Computed values

Calculations on the (Mg_{Hf} + Cu_{i}) complex in monoclinic HfO2 (P21/c) with hybrid DFT (HSE06) yield a metastable (−/2−) level relative to the valence band maximum of 5.59 eV, a metastable (−/2−) level's depth below the conduction band minimum of 0.10 eV, a metastable (2−/3−) level relative to the valence band maximum of 5.08 eV and a metastable (2−/3−) level's depth below the conduction band minimum of 0.61 eV.